Computed values

At the DFT-HSE06 level, SnCdHg2S4 (I-4) (remark: doubtful: the cell and its end members may not have kept one structure) shows an energy of mixing from SnHg3S4 and SnCd3S4 in the I-42m structure of 0.857 meV/atom.